First-principles data

Formula, Symmetry, Case, Theory, Remark, Result
bare W(110), -, "Ru atom (in C8H10O2Ru; bonded to 6 C, and to 2 W of the surface) of the adsorbed product of the step Ru(dmbd)(CO)3 → Ru(dmbd)(CO)2* + CO* (dmbd = 2,3-dimethylbutadiene), coverage 0.88 per nm²", r²SCAN+rVV10, the product may have lower forms, shortest Ru–C bond 2.08 Å; maximum bond distance r_max(Ru–C) 2.25 Å; minimum Ru–W bond distance to the substrate 2.51 Å; longest Ru–W bond length to the surface 2.72 Å; vertical offset Δz from the highest non-H atom of the pre-adsorption surface 2.0 Å
"Ti-O bond breaking by H2O2(aq), without O-O scission, in TiO2 modeled as a Ti(OH)F2-OTi(OH)3 cluster", -, "explicit solvation by 3 further H2O, 1 mol dm⁻³ etchant, mechanism in which the metal first coordinates the new ligand", LC-ωPBE-D3(BJ)/SMD//B3LYP-D4, "this method missed its lab check; includes the metal's uptake of water; the metal may hold too few waters; forms with a further bridge, which can be much lower, were left out", "free energy of intermediate 3 with respect to the isolated reactants at 25 °C (bond not yet cleaved, metal bearing a new group other than water) -45.8 kJ/mol; TS4 Gibbs energy ΔG referenced to the separate reactants at 25 °C (Ti–O bond rupture) -8.6 kJ/mol; ΔG of the product complex vs. separated reactants (25 °C) -29.7 kJ/mol"
the reaction CH3CHCH* → CH2CHCH* + H* on Rh(100), -, -, r²SCAN+rVV10//rev-vdW-DF2, the same calculation in rev-vdW-DF2 missed its lab check, reaction barrier measured from the adsorbed reactant 0.24 eV
hydroxylated (-111) surface of monoclinic HfO2 with 2.3 terminal OH/nm² and 2.3 bridging OH/nm², -, "band of the antisymmetric C-H stretch of CH2 bonded to two C (mixed with the antisymmetric C-H stretch of CH2 bonded to C and Si; one mode per cell) at the reacting site after the step O-H* + Si(nPr)Cl3 → O-Si(nPr)Cl2* + HCl, cell area 1.3 nm²", PBEsol, the product may have lower forms, mean length of the bonds involved in the stretch 1.106 Å
rutile GeO2, "P42/mnm, #136", "Cd substituting for Ge, charge -1, spin 1/2, about D2h symmetry, nucleus: Ge with 6 O at 1.83 to 1.93 Å, 2.92 Å from the atom with the most spin, mean of 2 alike", HSE06, -, germanium-73 quadrupole coupling constant (QCC) -29.2 MHz; η_EFG 0.20; integrated spin magnetization in the atom's Voronoi volume -0.003 electrons; net s-electron spin within the atom's projector augmented-wave sphere -0.003 electrons; net p-electron spin within the atom's projector augmented-wave sphere -0.002 electrons
Ge at the (21-31) twin boundary in hcp Ru, -, one solute atom per 0.93 nm², RPBE, only its sign in r2SCAN was checked against measurements, "free-surface minus interface segregation energy per solute atom (Rice-Wang, negative = embrittling), with the most stable site on either fracture surface -1.31 eV"
"hydroxylated α-Al2O3 substrate, (0001) face, bridging OH site density 15.3 nm⁻²", -, "reaction O-H* + (O)2HfCl2* → (O)3HfCl* + HCl (later ligand exchange; following O-H* + HfCl4 → O-HfCl3* + HCl and then O-H* + O-HfCl3* → (O)2HfCl2* + HCl; the grafted Hf is bonded to two O and one OH of the surface), 1.37 nm² surface cell", HSE06-D3(BJ)//r²SCAN+rVV10, r2SCAN+rVV10 missed its lab check on barriers; a lower path may exist; may be largely strain; the saddle may be that of another motion, Ea 2.00 eV; activation energy of the reverse reaction starting from an intermediate 0.10 eV
amorphous In-Ga-Zn-O (In:Ga:Zn = 1:3:6), -, "O atom (bonded to 1 In, 1 Ga and 1 Zn; 2.86 Å from the defect) at interstitial H (charge -1; as a hydroxyl; nearest metals Zn at 2.4 Å, In at 2.6 Å, Ga at 2.6 Å, Ga at 2.6 Å and Zn at 2.7 Å)", LAK on r²SCAN geometries, "such values missed their lab check; a learned potential made the glass; metals trap two of the electrons, and in HSE06 such forms are almost never as stable as charge +1", C_Q(¹⁷O) 3.48 MHz
monoclinic ZrO2, -, "defect pair of Sr substituting for Zr and an O vacancy, charge +1, spin 1/2, on the O site with 3 Zr at a mean 2.09 Å, about C1 symmetry, nucleus: O with 3 Zr at 2.10 to 2.19 Å, 1 O at 2.24 Å and 1 Sr at 2.40 Å, 2.24 Å from the atom with the most spin", HSE06, this charge is never the stable one, ¹⁷O A-tensor eigenvalue of smallest magnitude 0.59 MHz; ¹⁷O HFC principal value Aii (second largest in magnitude) 0.76 MHz; ¹⁷O A-tensor eigenvalue of largest magnitude -99.9 MHz; core-polarization contribution to the ¹⁷O isotropic hyperfine coupling constant 28.5 MHz
F-43m GaSb host with oxygen incorporated at 3.12% of the antimony lattice positions (5.5×10²⁰ cm⁻³), -, "uncharged dopants in a regular array, lattice held at its r2SCAN+rVV10 size and shape before doping, 3m symmetry at the dopant", r2SCAN, "another form is close in energy, and other methods may prefer it", mean normal strain (εxx + εyy + εzz)/3 on freeing the cell -0.440 %; (Δa/a)/N_dopant -8.00 Å^3
interface-adjacent H interstitial in the Al2O3/Al0.25Ga0.75N(0001) heterostructure, -, "N-face (000-1) Al0.25Ga0.75N against a-Al2O3, interface 2, 2.1 Å into the amorphous side, neighbours 1 O (charge +1) or 2 Al (charge -1)", HSE06, one site in one model; its depth differs with its charge, "total spin moment in charge state -1 0.00 μ_B; distance from the H atom to its nearest bonded neighbor, Al, in the -1 charge state 1.652 Å; partial charge of the hydrogen atom from intrinsic atomic orbitals, charge state -1 -0.29 e"
Mo, "Im-3m, #229", "F_Mo–N_i pair (with F off-center), supercell of 108 sites, d(F–N) = 2.30 Å, no host neighbors in common, CN(F–Mo) = 3, CN(N–Mo) = 5", PBEsol on rescaled r²SCAN geometries, "not checked against measurements; may include binding to the vacancy beside F; the interaction reaches far, so further shells and periodic images may matter", binding energy (positive for attraction) 1.250 eV
single-silanol α-cristobalite SiO2(101) (4.9 nm⁻²) dosed with 2.5 nm⁻² HF, -, "one impact of a neutral 50 eV Ar atom, normal incidence at 0 K, aimed 0.1 Å off the highest Si, the path missing an F 0.4 Å above the top by 0.65 Å and an Si 1.1 Å below the top by 0.10 Å, z measured downward from the host's highest atom, negative above it", r²SCAN molecular dynamics, "the total energy wasn't well conserved; one trajectory, not a mean", kinetic energy of the target slab 0.8 fs into the simulation 0.00 eV; kinetic energy of the target slab 5 fs into the simulation 0.00 eV; kinetic energy of the target slab 9.2 fs into the simulation 0.04 eV; kinetic energy of the target slab 13.4 fs into the simulation 1.75 eV; kinetic energy of the target slab 16.1 fs into the simulation 7.97 eV; kinetic energy of the target slab 19.2 fs into the simulation 19.22 eV
cubic diamond (C), -, "defect pair of a substitutional Al atom and a substitutional Al atom, charge +1, spin 1/2, about Cs symmetry, nucleus: C with 4 C at 1.50 to 1.56 Å, 1.5 Å from the atom with the most spin", r²SCAN on HSE06 geometries, in a test radical the isotropic part was over 25% off the all-electron value, A_iso(¹³C) -10.2 MHz; dipolar ¹³C hyperfine coupling constant T (A∥ = a_iso + 2T) 1.72 MHz
reactant complex of the gas-phase reaction Ru(cyclo[CHCHCHCHN])(EtCp) + Si(O)(OSiH3)3 → Ru(cyclo[C(CHCH3)CHCHCHCH])(cyclo[CHCHCHCHN]) + Si(OH)(OSiH3)3, -, "doublet; second reactant: a molecular model of a non-bridging oxygen, which is an Si-O radical; surface modeled: silica", PBE0-D3(BJ)//ωB97X-D3(BJ), not checked against measurements, enthalpy relative to the separated reactants at 298 K -118.0 kJ/mol
gas-phase reaction e + (MgBr2)2 → e + MgBr2⁺ + MgBr2⁻, -, -, CCSD(T)//ωB97X-D3(BJ), not checked against measurements, reaction threshold energy from thermochemistry at 0 K 11.00 eV
MgZnO2 (Pmc21) with Nb on 6.25% of the Zn sites (1.3×10²¹ cm⁻³), -, "ordered alloy, periodic array of neutral dopants, at the undoped r2SCAN lattice, no spin-orbit coupling", r2SCAN, not checked against measurements, electron Fermi energy (EF − Ec) from the unperturbed host band structure at the same carrier concentration 1.096 eV; rigid-band density of states at the Fermi level of the undoped host at the same electron concentration 2.3e+21 per eV per cm³
the aqueous cleavage of the Si-N bond of Si(CH3)3-NHSiH3 (a cluster model of SiCN) by H2F3⁻, -, "3 further explicit waters, etchant at 1 mol/L, direct path with no adduct", ωB97M-V/SMD//B3LYP-D4, this method missed its lab check; ωB97M-V's Si-N barriers are far below those from measured etch rates, ΔG‡ at 25 °C (maximum rise in G from the reactants or any prior minimum) 52.2 kJ/mol; log10 of the Eyring rate constant per bond (s⁻¹) at 25 °C and 1 M etchant 3.7; base-10 logarithm of the second-order rate constant per bond in L/(mol·s) from the Eyring equation at 25 °C and infinite dilution 3.7
amorphous In-Ga-Zn oxide (In:Ga:Zn = 3:2:1), -, "O atom (bonded to 1 In, 1 Ga and 1 Zn; 3.00 Å from the defect) at interstitial H (charge -1; as a hydroxyl; nearest metals Ga at 2.5 Å, Ga at 2.6 Å, Ga at 2.6 Å, In at 2.8 Å and In at 2.8 Å)", HSE06 on r²SCAN geometries, "such values missed their lab check; a learned potential made the glass; it may ionize in a larger cell; metals trap two of the electrons, and in HSE06 such forms are almost never as stable as charge +1; includes a lasting rearrangement of the glass", C_Q(¹⁷O) 6.68 MHz
diffusion of the pair of substitutional S and a vacancy on Ni sites along the coincidence interface of NiAl(110) with Ru(0001), -, "near-coincidence match 8:15, rotated through 30°, Ru layer strained in plane by -0.2% and -2.2%", r2SCAN, this method missed its lab check; an idealized interface, segregation energy relative to the same defect in bulk NiAl (negative = favourable) -2.41 eV
gas-phase ion-pair formation e⁻ + Nb(O)Et3 → NbEt3⁺ + O⁻ + e⁻, -, -, B2GP-PLYP-D3(BJ)//ωB97X-D3(BJ), not checked against measurements, reaction threshold energy from thermochemistry at 0 K 12.10 eV
the gas-phase dissociation RhCp(vtms)(CO)⁻ → Rh(vtms)(CO)⁻ + Cp, -, vtms: vinyltrimethylsilane, ωB97M-V//ωB97X-D3(BJ), not checked against measurements, 0 K dissociation energy 2.15 eV
reaction Co(EtCp)2(g) + AlH(CH3)2(g) → CoAl(s) + 2 cyclo[C(CHCH3)CHCHCHCH](g) + 1/2 H2(g) + 2 CH4(g), -, -, RPBE//rev-vdW-DF2, "this method missed its lab check, putting depositions too far uphill", "electronic energy of reaction -1.43 eV; free energy change of the reaction at 200 °C, 1 bar of each gas -2.95 eV; free energy change of the reaction at 300 °C, 1 bar of each gas -3.24 eV; free energy change of the reaction at 400 °C, 1 bar of each gas -3.54 eV"
MoO2Cl2 adsorbed on bare zinc-blende ZnS(110), -, "coverage 0.82 per nm², intact", ωB97M-V//r²SCAN+rVV10, the same calculation in r2SCAN+rVV10 missed its lab check, "adsorption energy, defined as E(adsorbate/surface) − E(surface) − E(free adsorbate) -1.09 eV"
Al3Hf, "I4/mmm, #139", "D0_22 structure, 0.2 at.% excess Al", RPBE + dilute-defect thermodynamics, the same calculation in r2SCAN missed its lab check on diffusion in compounds, "in-plane (⟂ c) effective diffusion activation energy at 300 °C, Al vacancy mechanism, including formation and migration terms 3.51 eV; in-plane (⟂ c) effective diffusion activation energy at 300 °C, Hf vacancy mechanism, including formation and migration terms 3.01 eV; apparent basal-plane diffusion activation energy at 300 °C, Al antisite–vacancy complex mechanism, formation plus migration 2.84 eV; apparent basal-plane diffusion activation energy at 300 °C, Hf antisite–vacancy complex mechanism, formation plus migration 6.41 eV; Q_eff for basal-plane diffusion via divacancies at 300 °C, E_f + Em 3.75 eV; in-plane (basal) effective diffusion activation energy for interstitial Al at 300 °C, sum of formation and migration energies 1.53 eV"
"(001) face of silicon (2×1 structure, rest of the surface covered with H)", -, "band of the symmetric Ge-H stretch of GeH3 bonded to Ge (one mode per cell) at the reacting site after the step Ge2H6(g) → Ge2H5* + H* (at the two atoms of one dimer (bare Ge and bare Ge)), cell area 2.4 nm²", r²SCAN+rVV10, the product may have lower forms, "mean length of the bonds involved in the stretch 1.528 Å; k∥ (Cartesian, interatomic, along the bond) 15.7 eV/Å²"
clean MgO(100) surface, -, "etch step *MgCl + HCl(g) → *MgCl-Cl + H (on 1 O) (HCl splitting its H-Cl bond; once the site has reacted with 1 HCl), 1.41 nm² surface cell", r²SCAN+rVV10, not checked against measurements; other bonds change too, relative energy of the product (separated reactants = 0) -0.99 eV
hexagonal La2O3, "P-3m1, #164", "defect pair of N substituting for O and N substituting for O, charge +3, spin 1/2, on the O site with 4 La at a mean 2.39 Å and the O site with 4 La at a mean 2.39 Å, about Ci symmetry, nucleus: La with 6 O at 2.34 to 2.64 Å and 1 N at 2.99 Å, 2.99 Å from the atom with the most spin, mean of 2 alike", HSE06, the isotropic part lacks core polarization, smallest-magnitude principal value of the ¹³⁹La hyperfine tensor -3.00 MHz; intermediate-magnitude principal value of the ¹³⁹La hyperfine tensor -3.39 MHz; eigenvalue of the ¹³⁹La hyperfine interaction tensor with the largest absolute value -3.91 MHz
zinc-blende BAs, -, "defect pair of Be substituting for B and Si substituting for B, charge 0, atom: As with 2 B at 2.04 Å, 1 Be at 2.13 Å and 1 Si at 2.26 Å, 2.1 Å from the defect", PBEsol ΔSCF on r²SCAN geometries, such values missed their lab check; one k-point can split like atoms by about 0.3 eV, As 3d binding energy shift with respect to the pristine bulk -0.34 eV
amorphous In-Ga-Zn-O (In:Ga:Zn = 1:4:1), -, "O atom (bonded to 3 In and 1 Ga; 3.69 Å from the defect) at an O vacancy (charge +2; the missing O was bonded to 1 In, 2 Ga and 1 Zn; nearest metals In at 2.4 Å, Ga at 2.5 Å, Zn at 2.7 Å, Ga at 2.8 Å and Zn at 3.2 Å)", r2SCAN, such values missed their lab check; a learned potential made the glass; includes a lasting rearrangement of the glass, C_Q(¹⁷O) 2.98 MHz; quadrupolar asymmetry 0.26
β-Si3N4(0001) surface with 6.0 NH2/nm² and 6.0 NH/nm², -, "reaction N-H* + Ti(OMe)4 → N-Ti(OMe)3* + MeOH (first ligand exchange), 1.50 nm² supercell", HSE06-D3(BJ)//r²SCAN+rVV10, r2SCAN+rVV10 missed its lab check on barriers, "E(TS) − E(adsorbed reactants) 0.66 eV; transition state energy ETS referenced to the non-interacting reactants -0.27 eV; reverse barrier from the adsorbed products 0.30 eV; largest energy rise from any state to any later state along the reaction coordinate, including product desorption 0.81 eV"
MeOH adsorbed on bare Ni(100), -, "coverage 1.04 per nm², intact", r²SCAN+rVV10, -, "q_ads (Bader, net) 0.02 e; work function change upon adsorption -1.05 eV; absolute Hirshfeld spin moment of the adsorbate 0.01 μ_B"